cubic double perovskite Sr2AlSbO6; r²SCAN; energy of formation -2.79 eV per atom
Ga2 Gd3 Pd6 (Im-3m); r²SCAN; energy of formation -0.84 eV per atom